{"compound": "Ti2TaSn", "space_group": "P42/mmc", "system": "Zr substituting for Ti, 1 in 16", "method": "r2SCAN", "lattice constant a [Å]": 5.247, "lattice constant c [Å]": 5.312, "mean distance from the doped site to its 14 nearest neighbours [Å]": 3.096, "change in volume per atom [%]": 0.975}
{"compound": "SiO2", "system": "(10-11) film, about 14 Å thick, with S for the outermost O", "method": "PBEsol", "electron affinity [eV]": 5.22}